Simulation summary

Compound, Symmetry, System, Method, Result, measured
pyrite-type PbO2, "Pa-3, cubic", -, GGA-PBEsol, ρ 10.22 g/cc; average distance from each atom to its closest neighbor 2.195 angstrom; a 5.376 angstrom; minimum Pb–neighbor distance d_min 2.195 angstrom, "PbO2 (β, P42/mnm): density = 9.375 g/cm³ (single crystal)"
η-Hf3N2, "R-3m, rhombohedral", -, r2SCAN+D3(BJ), ρ 13.63 g/cc; average distance from each atom to its closest neighbor 2.262 angstrom; a 3.199 angstrom; c-axis length 23.24 angstrom; mean first-shell distance at the Hf site 2.267 angstrom, "a = 3.206, c = 23.26 Å (ε, X-ray powder diffraction)"
MgSn4SeTe4, I4mm, -, r²SCAN, ρ 5.952 g/cc; average distance from each atom to its closest neighbor 3.004 angstrom; a 4.423 angstrom; c-axis length 31.05 angstrom; average Mg-site bond length (6 nearest neighbors) 3.073 angstrom, -
Bi3In4SbS4, "P1, triclinic", -, r2SCAN+D3(BJ), ρ 6.163 g/cc; average distance from each atom to its closest neighbor 2.652 angstrom; a 6.507 angstrom; b-axis length 8.014 angstrom; c-axis length 8.116 angstrom; average distance from Sb to its 3 nearest neighbors 2.885 angstrom, -
WSe3, "Pm-3m, cubic", +2.4% biaxial strain in the (001) plane, r²SCAN, ρ 5.670 g/cc; average distance from each atom to its closest neighbor 2.473 angstrom; maximum distance from W to its first-shell neighbors 2.519 angstrom, -
Ag4Se3, I41/amd, -, r²SCAN, ρ 5.709 g/cc; average distance from each atom to its closest neighbor 2.506 angstrom; a 7.581 angstrom; c-axis length 13.53 angstrom; average Se-site bond length (4 nearest neighbors) 2.541 angstrom, -
ZnCdMgS3, "Imm2, orthorhombic", -, r²SCAN, ρ 3.678 g/cc; average distance from each atom to its closest neighbor 2.415 angstrom; a 3.974 angstrom; b-axis length 3.979 angstrom; c-axis length 17.03 angstrom; average S-site bond length (4 nearest neighbors) 2.445 angstrom, -
half-Heusler PtMgSb, -, +0.5% biaxial strain in the (110) plane, r²SCAN, ρ 9.047 g/cc; average distance from each atom to its closest neighbor 2.725 angstrom; distance from antimony to the closest atom in its first coordination shell 2.726 angstrom; maximum distance from Sb to its first-shell neighbors 2.733 angstrom; out-of-plane strain normal to (110) -0.504 %, -
MgTiAu2, P63/mmc, -, r²SCAN, ρ 10.76 g/cc; average distance from each atom to its closest neighbor 2.701 angstrom; a 4.499 angstrom; c-axis length 8.212 angstrom; average Ti-site bond length (8 nearest neighbors) 2.886 angstrom, -
ordered NaBeAs0.75P0.25, "Imm2, orthorhombic", -, r²SCAN, ρ 2.908 g/cc; average distance from each atom to its closest neighbor 2.472 angstrom; a 3.780 angstrom; b-axis length 17.70 angstrom; c-axis length 6.548 angstrom; average distance from P to its 3 nearest neighbors 2.150 angstrom, -
Cu2IrPt, "Fm-3m, cubic", -, GGA-PBEsol, ρ 16.49 g/cc; average distance from each atom to its closest neighbor 2.562 angstrom; a 5.917 angstrom; average Ir-site bond length (8 nearest neighbors) 2.562 angstrom, -
MnCuAl2, P4/mmm, -, r²SCAN, ρ 5.391 g/cc; average distance from each atom to its closest neighbor 2.615 angstrom; a 3.909 angstrom; c-axis length 3.475 angstrom; average Mn-site bond length (12 nearest neighbors) 2.665 angstrom, -
LiAg3S2, "R-3m, rhombohedral", -, GGA-PBEsol, ρ 4.741 g/cc; average distance from each atom to its closest neighbor 2.319 angstrom; a 6.633 angstrom; c-axis length 10.88 angstrom; average Li-site bond length (2 nearest neighbors) 2.318 angstrom, -
CuIrHfSc, "F-43m, cubic", -, r²SCAN, ρ 11.74 g/cc; average distance from each atom to its closest neighbor 2.802 angstrom; a 6.471 angstrom; average Cu-site bond length (8 nearest neighbors) 2.802 angstrom, -
CdAu2GeSe2Te2, "Fmm2, orthorhombic", -, r²SCAN, ρ 7.148 g/cc; average distance from each atom to its closest neighbor 2.566 angstrom; a 8.690 angstrom; b-axis length 8.791 angstrom; c-axis length 12.07 angstrom; average Au-site bond length (4 nearest neighbors) 2.660 angstrom, -
PdSi, "Cmcm, orthorhombic", -, r²SCAN, ρ 7.233 g/cc; average distance from each atom to its closest neighbor 2.413 angstrom; a 3.012 angstrom; b-axis length 8.769 angstrom; c-axis length 4.676 angstrom; average Pd-site bond length (5 nearest neighbors) 2.466 angstrom, "PdSi (MnP type, Pnma): density = 7.693 g/cm³ (X-ray density)"
ordered AlAs0.5P0.25Sb0.25, "I-4, tetragonal", -, HSE06, ρ 3.590 g/cc; average distance from each atom to its closest neighbor 2.449 angstrom; a 5.751 angstrom; c-axis length 11.48 angstrom; average Al-site bond length (4 nearest neighbors) 2.491 angstrom, -
ordered Mg0.25Cd0.25Zn0.5Te0.75S0.25, "Cm, monoclinic", -, r²SCAN, ρ 4.934 g/cc; average distance from each atom to its closest neighbor 2.551 angstrom; a 14.28 angstrom; b-axis length 4.316 angstrom; c-axis length 7.576 angstrom; conventional-cell β 100.3 deg, -
Ag2MgSiSe4, "I-42m, tetragonal", -, HSE06, ρ 4.777 g/cc; average distance from each atom to its closest neighbor 2.421 angstrom; a 5.781 angstrom; c-axis length 12.15 angstrom; average distance from Ag to its 4 nearest neighbors 2.656 angstrom, -
ordered InGaTe0.5S2.5, "Cm, monoclinic", -, r2SCAN+D3(BJ), ρ 4.534 g/cc; average distance from each atom to its closest neighbor 2.361 angstrom; a 19.91 angstrom; b-axis length 3.885 angstrom; c-axis length 6.223 angstrom; conventional-cell β 90.76 deg, -
Ga2Ca2O5, "Fmmm, orthorhombic", -, HSE06, ρ 4.520 g/cc; average distance from each atom to its closest neighbor 1.972 angstrom; a 7.704 angstrom; b-axis length 7.882 angstrom; c-axis length 14.50 angstrom; average distance from Ga to its 4 nearest neighbors 1.910 angstrom, -
Bi2SrBaO2S3, "Cm, monoclinic", -, HSE06, ρ 5.936 g/cc; average distance from each atom to its closest neighbor 2.411 angstrom; a 13.43 angstrom; b-axis length 4.029 angstrom; c-axis length 9.738 angstrom; conventional-cell β 125.0 deg, -
Mo4Pd, Fmmm, -, GGA-PBEsol, ρ 10.76 g/cc; average distance from each atom to its closest neighbor 2.682 angstrom; a 3.193 angstrom; b-axis length 4.311 angstrom; c-axis length 21.98 angstrom; average Mo-site bond length (14 nearest neighbors) 2.880 angstrom, -
Ca2Ir2AlSi, P4mm, -, r²SCAN, ρ 6.932 g/cc; average distance from each atom to its closest neighbor 2.646 angstrom; a 4.214 angstrom; c-axis length 7.011 angstrom; average Al-site bond length (4 nearest neighbors) 2.491 angstrom, -